BaSrCuAsO [Pm], Pm order with 64% unlike pairs / HSE06 (remark: doubtful: a label or description may not fit the structure that was computed) / energy difference ΔE with respect to the Pm arrangement having 57% dissimilar-atom pairs: 5.141 meV/atom